DFT results

At the the study of doping limits (r2SCAN+rVV10, against HSE06's band edges) level, KBi2CuS4 (Cmc21) shows a n-type doping limit below the conduction-band bottom of 0.41 eV, a p-type doping limit above the valence-band top of 0.51 eV and a higher doping limit of 0.51 eV.
According to DFT-r2SCAN, the Fe10Al6B (0001) surface (P-31m) has an adsorption energy of H by r2SCAN of -0.52 eV, an adsorption energy of CO by r2SCAN of -1.88 eV and an adsorption energy of H less that of CO by r2SCAN of 1.36 eV.
At the DFT-r2SCAN level, the TmZr5 (20-21) surface (P-62m) shows a work function of 3.4 eV.
At the DFT-r2SCAN level, the Ta4N5 (001) surface (I4/m) shows an adsorption energy of whole H2O in r2SCAN of -0.85 eV.